| compound | symmetry | theory | result |
|---|---|---|---|
| Tl2Pu2TeSe6 | C2/m | r2SCAN+rVV10 | Tl 6s PDOS per atom integrated over occupied states 1.9; occupied Tl 6s band centre relative to the VBM -4.82 eV; Tl 6p PDOS per atom integrated over occupied states 1.0; Pu 6d PDOS per atom integrated over occupied states 2.0; Pu 5f PDOS per atom integrated over occupied states 5.3; occupied Pu 5f band centre relative to the VBM -0.69 eV |
| SrAuScTe3 | P21/m | r2SCAN+rVV10 | energy above the convex hull 26 meV per atom; cohesive energy per atom 4.19 eV per atom; ρ_calc 6.85 g/cm³; E_form (SOC) -1.263 eV per atom |
| BeSeO3 | Pbca | r2SCAN | E_form -1.6 eV per atom |
| NiPd3Sb2 | Cmc21 | r2SCAN | ε_2 at 0.5 eV excluding the intraband (Drude) term 57; ε_2 at 0.75 eV excluding the intraband (Drude) term 48; ε_2 at 1 eV excluding the intraband (Drude) term 47; ε_2 at 1.25 eV excluding the intraband (Drude) term 42; ε_2 at 1.5 eV excluding the intraband (Drude) term 31; ε_2 at 2 eV excluding the intraband (Drude) term 20 |